dissociation of adsorbed AlF into adsorbed Al and F on Ru(0001)
functional: r2SCAN+rVV10//rev-vdW-DF2
remark: the same calculation in rev-vdW-DF2 missed its lab check
forward activation barrier from the adsorbed reactant: 1.95 eV
E_a,app (from the gas-phase reactant): -1.46 eV